First-principles data

We ran RPBE on a single Cu adatom at a B step (with a triangular microfacet) of fcc Co(111) (remark: the same calculation in r2SCAN+rVV10 missed its lab check on metal adatoms) and found that its adsorption energy of the adatom attached to the step from the lower terrace, free-atom reference (negative = bound) is -2.927 eV.

When a single Rh adatom at a triangular-microfacet step edge (B step) on the (111) face of Cu is calculated with r2SCAN+rVV10 (remark: this method missed its lab check on metal adatoms; the adatom is metastable, as it's lower once it enters or rearranges the surface), the adsorption energy of the adatom attached to the step from the lower terrace, free-atom reference (negative = bound) is -4.616 eV.